DFT results

When AlAs3In3P (P3m1) is calculated with HSE12s, the calculated VBM–CBM gap is 1.0 eV.
We ran HSE06 on BBr2KMgO3Zn (R3) and found that its excess enthalpy over a mechanical mixture of R32 KZn2BO3Br2 and R32 KMg2BO3Br2 is -2.123 meV per atom.